Simulation summary

HSE06 gives interstitial Ag in melt-quenched amorphous hafnium-silicon-oxygen (16.7 at.% Hf, 16.7 at.% Si and 66.7 at.% O) (remark: this method missed its lab check; a learned potential made the glass) a SD of vertical charge transition level from E_VBM across defect sites (q: 0 → +1) of 0.78 eV, a SD of vertical charge transition level from E_VBM across defect sites (q: 0 → -1) of 0.32 eV and a SD of vertical charge transition level from E_VBM across defect sites (q: -1 → 0) of 0.86 eV.
HSE06 gives a substitutional Cr impurity at the Al site in melt-quenched amorphous aluminum-oxygen (40 at.% Al and 60 at.% O) (remark: this method missed its lab check; a learned potential made the glass) a SD of vertical charge transition level from E_VBM across defect sites (q: +2 → +1) of 0.18 eV, a SD of vertical charge transition level from E_VBM across defect sites (q: +1 → 0) of 0.79 eV and a SD of vertical charge transition level from E_VBM across defect sites (q: -1 → 0) of 0.68 eV.
HSE06 gives a substitutional Ni impurity at the Ti site in melt-quenched amorphous titanium-oxygen (33.3 at.% Ti and 66.7 at.% O) (remark: this method missed its lab check; a learned potential made the glass; only 2 of 6 sites gave a value) a SD of vertical charge transition level from E_VBM across defect sites (q: -1 → 0) of 0.12 eV.
HSE06 predicts that a substitutional F impurity at the N site in melt-quenched amorphous silicon-nitrogen-oxygen (40 at.% Si, 40 at.% N and 20 at.% O) (remark: this method missed its lab check in oxides; a learned potential made the glass; often inside a band) has a SD of vertical charge transition level from E_VBM across defect sites (q: +1 → +2) of 0.67 eV.
HSE06 predicts that Os on Si's site in amorphous Si3N4 (remark: this method missed its lab check in oxides; a learned potential made the glass) has a SD of vertical charge transition level from E_VBM across defect sites (q: +2 → +1) of 0.38 eV, a SD of vertical charge transition level from E_VBM across defect sites (q: +1 → 0) of 0.41 eV, a SD of vertical charge transition level from E_VBM across defect sites (q: 0 → +1) of 0.35 eV, a SD of vertical charge transition level from E_VBM across defect sites (q: 0 → -1) of 0.40 eV, a SD of vertical charge transition level from E_VBM across defect sites (q: -1 → 0) of 0.63 eV and a SD of vertical charge transition level from E_VBM across defect sites (q: -2 → -1) of 0.51 eV.
HSE06 gives a substitutional Se impurity at the O site in melt-quenched amorphous hafnium-silicon-nitrogen-oxygen (18.2 at.% Hf, 18.2 at.% Si, 18.2 at.% N and 45.5 at.% O) (remark: this method missed its lab check in oxides; a learned potential made the glass; only 2 of 6 sites gave a value) a SD of vertical charge transition level from E_VBM across defect sites (q: 0 → +1) of 0.65 eV.
HSE06 gives C on O's site in amorphous GeO2 (remark: this method missed its lab check; a learned potential made the glass) a SD of vertical charge transition level from E_VBM across defect sites (q: +1 → +2) of 0.43 eV, a SD of vertical charge transition level from E_VBM across defect sites (q: -1 → 0) of 0.92 eV and a SD of vertical charge transition level from E_VBM across defect sites (q: -2 → -1) of 0.40 eV.